Computed values

HSE06 run on MgLi2SiTe4 (I-42m) finished: calculated bandgap energy = 2.29 eV